DFT results

| formula | symmetry | system | functional | remark | result |
|---|---|---|---|---|---|
| Zn-doped zinc-blende BeO (25% of cations replaced) | - | cell and ions relaxed to zero stress, single Be36Zn12O48 SQS cell | r²SCAN | not checked against measurements | energy relative to the wurtzite phase 16.9 meV per formula unit |
| H3PO4-mediated Mo–O bond scission in the MoO3 model cluster MoO2(OH)-OMoO2OH in water | - | extra explicit waters: 3, etchant: 1 M, path: new group binds to the metal first | ωB97M-V/C-PCM//B3LYP-D4 | this method missed its lab check; includes the metal's uptake of water; the metal may hold too few waters; forms with a further bridge, which can be much lower, were left out | Gibbs free energy of the first transition state (Mo-O bond formation and H transfer) relative to the separated reactants at 25 °C 4.9 kJ mol⁻¹; G_rel of the intermediate after coordination of a new non-water ligand to the metal and before bond cleavage (25 °C, reference: separated reactants) -42.4 kJ mol⁻¹; ΔG_TS2 relative to the free reactants (Mo-O breaking, T = 25 °C) 1.0 kJ mol⁻¹; ΔGPC relative to isolated reactants (T = 25 °C) -20.5 kJ mol⁻¹ |
| (101)-oriented alpha-cristobalite SiO2 with 4.9 Q3 Si-OH surface sites per nm² | - | band of the bend of OH bonded to Hf (one mode per cell) at the reacting site before the step Hf-O-H* + SiMe3(NMe2) → Hf-O-SiMe3* + HNMe2 (earlier: HfCl4 binds at O-H and loses Cl as HCl, then H2O replaces the grafted group's Cl with OH, releasing HCl (three times)), 1.6 nm² per periodic cell | PBEsol | such values missed their lab check in r2SCAN+rVV10; less sure, as it couples to atoms that were held | ω_harm 748 cm^-1 |
| restructured variant of non-crystalline Si3N4 carrying both NH and F | - | one impact of a neutral 50 eV Ar atom, incident at 55° from the normal, on a line that passes 0.90 Å from H 0.7 Å above the top and 0.89 Å from N at the top, slab at 0 K, depths below the host's highest atom, negative above it | r2SCAN molecular dynamics | one trajectory, not a mean; a learned potential made the glass | substrate kinetic energy Ek at 213.7 fs 11.22 eV; substrate kinetic energy Ek at 294.7 fs 7.88 eV |
| a-HfO2 on monolayer WSe2 | - | O atom (bonded to 2 Hf at 1.92 to 2.00 Å with an angle of 102°; 3.3 Å from the defect's centre; 1.4 Å into the amorphous HfO2 from the interface) at an O vacancy with added H (charge +1; 1.9 Å into the amorphous HfO2 from the interface) in a stack | HSE06 on HSE06+D3(BJ) geometries | one small model of the interface | q_IAO(O) in the ground state -0.74 e |
| a Si dangling bond (backed by three O) near the interface of SiO2 on Si0.5Ge0.5(001) strained to Si | - | 3.6 Å into the amorphous SiO2 from interface 2, total charge 0, reaction: Si• + NH3 → Si-NH2 + H | r2SCAN+rVV10 | one path at one site in one model; the bonds that change differ from those named; an end point may not be fully relaxed; the products have a lower arrangement; not checked against measurements | final-state energy, EFS, with the bare neutral dangling bond and NH3 in the gas phase as the energy zero -0.42 eV |
| hydrogen interstitial defect in a-In-Sn-O, In/Sn = 1/1 | - | mean across sites | HSE06 (relaxed in HSE06) | a learned potential made the glass; not checked against measurements; some of its traps are shallow in r2SCAN, and may ionise in a larger cell | E(OH beside 2 trapped e⁻) − E(hydride) at charge -1 -1.14 eV |
| hydroxylated α-Al2O3(0001) with 15.3 bridging OH/nm² | - | reaction O-H* + (O)2TiCl2* → (O)3TiCl* + HCl (later ligand exchange; following O-H* + TiCl4 → O-TiCl3* + HCl and then O-H* + O-TiCl3* → (O)2TiCl2* + HCl; the grafted Ti is bonded to two O and one OH of the surface), in-plane supercell area 1.37 nm² | ωB97M-V//r2SCAN+rVV10 | not checked against measurements | reaction energy with products at infinite separation 1.05 eV |
| amorphous indium-zinc oxide (5:1 In:Zn) | - | In atom (bonded to 5 O; 3.40 Å from the defect) at an O vacancy (charge 0; the missing O was bonded to 2 In and 1 Zn; nearest metals In at 1.2 Å, In at 2.1 Å, Zn at 2.2 Å, Zn at 3.1 Å and In at 3.4 Å) | r²SCAN | not checked against measurements; a learned potential made the glass; with the core hole its sign may differ | initial-state In 1s binding energy relative to the average for indium in the defect-free film 0.37 eV; defect-induced initial-state shift in the In 1s binding energy of the same atom -0.04 eV |
| Ge(100)-(2×1), with one Cl on each dimer atom, after replacing 0.8 Cl per nm² by F | - | 1.28 nm² cell | HSE06//r2SCAN+rVV10 | r2SCAN+rVV10 missed its lab check on level shifts | surface-modification-induced change in vacuum level relative to the electrostatic potential at the slab center 0.07 eV |
| amorphous oxide with a metal composition of In:Ga:Zn = 2:1:1 | - | O atom (bonded to 3 In; to 4 In without the defect; 3.22 Å from the defect) at an O vacancy holding two H (charge +2; as one H on metal and a hydroxyl; the missing O was bonded to 1 In, 2 Ga and 1 Zn; nearest metals Ga at 1.7 Å, Zn at 2.0 Å, In at 2.2 Å, Ga at 2.9 Å and In at 3.8 Å) | r²SCAN | not checked against measurements; a learned potential made the glass; without the cell's charged background, about 0.2 eV higher per unit of positive charge; with the core hole its sign may differ | initial-state O 1s binding energy relative to the average for oxygen in the defect-free film 0.20 eV; defect-induced initial-state shift in the O 1s binding energy of the same atom -0.06 eV |
| amorphous In-Ga-Zn oxide (In:Ga:Zn = 2:1:2) | - | Zn atom (bonded to 4 O; 3.12 Å from the defect) at an O vacancy (charge +2; the missing O was bonded to 2 In and 1 Ga; nearest metals Ga at 2.0 Å, In at 2.4 Å, In at 2.4 Å, Zn at 3.1 Å and Ga at 3.3 Å) | HSE06 on r2SCAN geometries | such values missed their lab check; a learned potential made the glass | ⁶⁷Zn quadrupolar coupling constant C_Q 16.8 MHz |
| IGZO | - | recoil event initiated on the oxygen sublattice, layered, Ga/Zn-ordered structure, axes b < a < c, bonded to 3 In and 1 Zn, 182-atom cell at 0 K, kicked about 3° off [010], 43° from pointing at a bonded neighbour, on a line that passes 0.2 Å from the O atom 3.3 Å ahead, one trajectory after a recoil of 14.3 eV | r2SCAN molecular dynamics | may be off, as a trajectory didn't conserve energy well; may depend on the k-points and the cell's size | potential energy relative to the perfect crystal at 28.71 fs 9.05 eV; potential energy relative to the perfect crystal at 42.85 fs 10.79 eV; potential energy relative to the perfect crystal at 62.14 fs 10.62 eV; potential energy relative to the perfect crystal at 92.6 fs 11.27 eV; potential energy relative to the perfect crystal at 142.03 fs 10.25 eV; potential energy relative to the perfect crystal at 208.13 fs 9.76 eV |
| first intermediate in the aqueous cleavage of the Si-P bond of SiF3-PH2 (a cluster model of phosphorus-doped silicon) by HF2⁻ | - | 3 further explicit waters, etchant at 1 mol/L, associative path; at this point: adduct | B3LYP-D4/C-PCM | - | length of the Si–P bond to the leaving group 2.259 angstrom |
| dinickel silicide | Pnma | freestanding NW (wire axis ∥ [010], D = 0.57 nm), 9-atom Ni6Si3 repeat unit | PBEsol on rescaled r2SCAN geometries | functionals differ widely on its moments | largest atomic moment, m_max 0.00 μ_B |
| zircon-type hafnium silicate | - | arsenic interstitial defect | DD-RSH-CAM | a lower state may be missing; this method missed its lab check | transition level ε(+3/+1) measured from the VBM 4.84 eV; transition level ε(+3/+1) measured down from the CBM 4.05 eV; transition level ε(+1/−1) measured from the VBM 5.25 eV; transition level ε(+1/−1) measured down from the CBM 3.64 eV; transition level ε(−1/−3) measured from the VBM 6.25 eV; transition level ε(−1/−3) measured down from the CBM 2.64 eV |
| Cu3Al | Pmmn | free-standing 0.6 nm diameter [010] nanowire, with the a axis shorter than b, 12 atoms per repeat, as Al3Cu9 | RPBE on rescaled r2SCAN geometries | partly reconstructed from the ideal cut | density of states at the Fermi level 0.506 states/(eV atom) |
| H loss from cyclo[CH2CH2CH2CH2CH2CH]* to the surface, giving cyclo[CH2CH2CH2CH2CHCH]* + H*, on Ir(100) | - | - | RPBE//rev-vdW-DF2 | not checked against measurements | ΔE_rxn (species adsorbed separately) -0.44 eV |
| rearranged form of amorphous HfO2 with F, then modified (O replaced by 2 F: 3.3 per nm²) | - | recoil ejection of HfF5 from the surface, E_kick = 15.99 eV away from the surface along its normal, on HfF5 as a whole incl. bridging ligands, single run, 1 Hf-O, 1 Hf-F and 4 F-Hf anchoring bonds, Hf 2.21 Å below the topmost atom, 1.19 nm² cell, 0 K | r2SCAN molecular dynamics | may be off, as the trajectory didn't conserve energy well; a learned potential made the glass | max atomic displacement (slab atoms, at the time of HfF5 escape) 1.70 angstrom |
| beta-gallium oxide | - | zinc-hydrogen pair (Zn_{Ga}–H_{i}), minimum-energy configuration at every charge state | HSE06 | not checked against measurements | lowest principal elastic dipole moment at charge 0 (positive sign: defect expands the lattice) 4.5 eV; P2 (q = 0), elastic dipole tensor eigenvalue with P1 ≤ P2 ≤ P3 (positive for expansion) 5.5 eV; highest principal component of the elastic dipole tensor, P_max (charge state 0, positive for expansion of the host) 7.4 eV |
| TiSi2O6 in non-crystalline form | - | one HCl molecule, at one cell's bottleneck, in a ring of 1 Ti, 7 Si and 8 O atoms, centred 1.75 Å from the nearest atom of the undisturbed glass, closest contact H to O 1.73 Å, at the transition state | r2SCAN+rVV10 | a learned potential made the glass; for the intact gas, which may also react with the glass | q_Bader(molecule) -0.01 e; separation of the bonded atoms in the molecule 1.298 angstrom; Δr_max of the host atoms 1.12 angstrom; glass deformation energy E_def 0.75 eV |
| bare m-ZrO2(-111) surface | - | ordered monolayer of the phosphonic acid C12H24F3O3P (R-PO(OH)2 → RPO3H* + H*, R = 12,12,12-trifluorododecyl, H* on a surface anion), surface density 2.25 molecules per nm², 1 in each cell | BEEF-vdW on rev-vdW-DF2 geometries | this kind of calculation missed its lab check; such changes were mostly too negative; protons moved, so the layer isn't quite the equation's product | coating-induced work function change Δφ from the vacuum level shift under flat-band conditions 0.10 eV |
| interstitial-type O defect near the boundary of non-crystalline Al2O3 on non-crystalline In3GaZn2O8 | - | 3.6 Å into the amorphous Al2O3 from interface 1, bonded to 1 Al + 1 In + 1 O at charge +1, bonded to 3 Al at charge -2 | HISS | one site in one model; the same calculation in HSE06 missed its lab check | (0/-2) charge transition level above the VBM of amorphous In3GaZn2O8 2.28 eV |
| amorphous oxide with a metal composition of In:Ga:Zn = 3:2:1 | - | O atom (bonded to 2 In and 2 Zn at 2.03 to 2.23 Å), pristine, quenched model 5 | r²SCAN | such values missed their lab check; a learned potential made the glass | ¹⁷O quadrupolar coupling constant C_Q -3.49 MHz; electric field gradient asymmetry parameter 0.39 |
| reaction Ru(C6H6)(chd)* → Ru(chd)* + C6H6* on Ru(10-15) precovered with 5.9 O per nm² | - | 1.69 nm² cell, chd: 1,3-cyclohexadiene | optB88-vdW//rev-vdW-DF2 | the same calculation in rev-vdW-DF2 missed its lab check on clean surfaces' barriers; the layer rearranges into a higher form than its reference, and a lower one may exist; the search may have missed a lower arrangement of the layer | apparent activation barrier, referenced to the gas-phase reactant -2.96 eV |
| the reaction MoO2Cl2* → MoOCl2* + O* on Si-terminated Mo3Si(110) precovered with 3.7 N(CH3)2 per nm² | - | 1.35 nm² cell | RPBE//rev-vdW-DF2 | the layer rearranges into a higher form than its reference, and a lower one may exist; the search may have missed a lower arrangement of the layer; the reactant is unbound in this method, so this means little | forward activation barrier from the adsorbed reactant 0.50 eV |
| zirconium carbide | Fm-3m | bismuth diffusion by exchange with a vacancy, occupying the C lattice site, associated with a missing C atom | optB86b-vdW on r2SCAN geometries | not checked against measurements; activation energies built on it missed their lab check | migration barrier in all three dimensions 3.63 eV; highest transition-state energy among the impurity hops, referenced to the ground-state impurity–vacancy complex 2.72 eV |
| H interstitial in amorphous In-Ga-Zn-O (In:Ga:Zn = 5:1:6) | - | Fermi level at the conduction band edge, relative to ½H2 | DD-PBE0 | a learned potential made the glass; the activation energy is too high, to judge by measurements | sample-to-sample σ of the lowest-site formation energy plus long-range migration barrier, q = +1 0.09 eV |
| amorphous Ga-Zn oxide (Ga:Zn = 2:1) | - | Ga atom (bonded to 4 O; 3.17 Å from the defect) at an O vacancy (charge 0; the missing O was bonded to 2 Ga and 1 Zn; nearest metals Zn at 1.3 Å, Ga at 1.6 Å, Ga at 2.8 Å, Ga at 3.2 Å and Ga at 3.5 Å) | r²SCAN | not checked against measurements; a learned potential made the glass; includes a lasting rearrangement of the glass; with the core hole its sign may differ | initial-state Ga 1s binding energy relative to the average for gallium in the defect-free film 0.36 eV; defect-induced initial-state shift in the Ga 1s binding energy of the same atom -0.18 eV |
| Ga adatom on suspended single-layer 1H-MoS2 with a single Re_Mo substitution | - | adsorbed state, 81-atom supercell of the sheet | r2SCAN+rVV10 | - | energy of the highest occupied state referenced to the atom-side vacuum level -4.51 eV; bottom empty electronic level, measured from the vacuum level on the side where the atom sits -4.15 eV |
| K-site-substituted KTaO3 in the perovskite structure (6 Na per 8 f.u.) | - | 1 SQS cell, unstressed, sp. gr. P42mc, apc ≤ bpc ≤ cpc | PBEsol | not checked against measurements | cell length a 3.920 angstrom; b 3.931 angstrom; c 3.931 angstrom; V_cell/Z 60.57 Å³ |
| O vacancy with added 2 F near the interface of SiO2 on Si0.75Ge0.25(001) strained to Si | - | 0.4 Å into the a-SiO2 from interface 1 | HSE06 | one site in one model | net magnetic moment (spin only) in charge state +2 0.00 μ_B |